Calculated properties

| Crystal | Space group | Case | Functional | Remark | Surface energy per unit area [J/m^2] |
|---|---|---|---|---|---|
| Cu₆Zn₅Ge(001) slab | P2/m, monoclinic | t_film = 6.4 Å | LDA | doubtful: it includes the strain energy of another functional's geometry | 1.40 |